Computed values

[r2SCAN] tetragonal Ga5ScLu2O12 (I4_1/acd, tetragonal): binding energy of a hydrogen-like donor = 25.89 meV, orbital radius of a hydrogen-like donor = 17.3 Å, static permittivity that screens a point charge = 15.9
[VASP (PBEsol)] 10^19.6 cm⁻³ Be-doped GaP from growth at 1000 °C and anion share 0.69: log10 of the holes per cm³ = 19.60, acceptor level = 0.0392 eV, log10 of the compensating charge per cm³ = 15.84, supersaturation = -0.303 eV